Q: What does ωB97X-D3(BJ) give for gaseous PbI4⁺ (doublet, cation of: lead tetraiodide)?
A: The shortest Pb-I distance (center to ligand) is 2.630 Å, the longest Pb-I distance (center to ligand) is 2.756 Å, the smallest I-Pb-I angle is 71 degrees and the largest I-Pb-I angle is 124 degrees.